Computed values

Formula & Symmetry & System & Theory & Result \\
\hline
Cu2GaAlTe4 & I-4 & interstitial H & r2SCAN, against HSE06's band edges & donor ionization energy 0.94 eV; acceptor transition level relative to the valence band maximum 0.62 eV; deepest defect energy level (above the VBM or below the CBM, whichever is closer) 0.62 eV; H⁺ interstitial formation energy at the valence band edge 1.37 eV \\
Hg2InSr & Cmcm & - & r2SCAN+rVV10 & mass per unit volume 9.51 g/cm^3; energy relative to competing phases 5 meV per atom; cohesive energy per atom 2.01 eV/atom; electronic density of states at the Fermi level N(EF) 0.37 per eV per atom \\